When Ba2Nb5O9 (P4/mmm) is calculated with r²SCAN, the magnetization M is 0.00 μB per atom. We ran rev-vdW-DF2 on IrPSe (Pca21) and found that its density ρ is 10.03 g cm⁻³ and its ΔE vs. competing phases is -131 meV per atom. As measured, IrPSe (pyrite type, P213) has a density of 10.3 g/cm³ (298 K, ordered, X-ray density). We ran r2SCAN+U on MnOF2 (I4/mcm) and found that its largest site-resolved magnetic moment is 2.87 μB, its saturation magnetisation μ_0M_s is 0.68 T, its magnitude of the spin polarisation P at the Fermi energy is 100 % and its min(E_non-FM) − EFM is 111 meV per magnetic atom. We ran r2SCAN+rVV10 on IrSCl3 (P2_1) and found that its calculated difference between the minimum direct gap and the fundamental band gap of the freestanding monolayer is 0.04 eV, its single-layer E_vac − E_VBM (E_vac − EF for a metal) is 6.36 eV, its vacuum-level shift from one side of a freestanding layer to the other is 0.00 eV, its calculated bandgap difference ΔEg (isolated layer minus bulk crystal) is 0.10 eV and its isolated-layer net areal moment density m/A is 0 μB per nm².